## InBP$_{2}$ (No. 156)
DFT (PBE) results
a: 3.651 Å
lattice parameter c: 6.352 Å
theoretical density: 4.247 g/cm³
mean NN distance: 2.141 Å
separation of the closest pair of atoms: 1.960 Å

## BiSbSeTe2, sheet
DFT (PBEsol) results
a: 4.206 Å
mean NN distance: 2.957 Å
out-of-plane distance between the outermost atoms: 7.293 Å
average distance d$_{avg}$ from Se to the 3 nearest atoms: 2.857 Å

## ordered Cd$_{0.5}$Zn$_{0.5}$Se$_{0.5}$Te$_{0.5}$ (No. 1)
r2SCAN meta-GGA results
a: 4.318 Å
b-axis lattice constant: 7.497 Å
lattice parameter c: 11.49 Å

## Mn$_{3}$Ni$_{2}$Si (No. 227)
DFT (PBEsol) results
a: 10.51 Å
experimental value: a = 10.757 Å (eta (unfilled Ti2Ni type))

## hexagonal Pd$_{2}$Si
DFT (PBEsol) results
a: 6.480 Å
lattice parameter c: 3.432 Å
theoretical density: 9.616 g/cm³
mean NN distance: 2.459 Å
separation of the closest pair of atoms: 2.411 Å
experimental value: a = 6.493 Å (Fe2P type), density 9.59 g/cm³

## PdPtGe (No. 6)
DFT (PBEsol) results
a: 6.597 Å
b-axis lattice constant: 3.554 Å
lattice parameter c: 6.624 Å
β (conventional cell): 119.6 degrees

## InCoO$_{3}$ (No. 194), Zn replacing Co, 1 out of 6
DFT (PBE) results
a: 3.350 Å
lattice parameter c: 11.95 Å
mean dopant–neighbour distance over the 5 closest atoms: 2.067 Å
atomic volume change ΔΩ/Ω$_{0}$: 1.468 %

## ordered Ge$_{0.9}$Si$_{0.1}$ (No. 8)
DFT-LDA results
a: 6.870 Å
b-axis lattice constant: 3.966 Å
lattice parameter c: 16.33 Å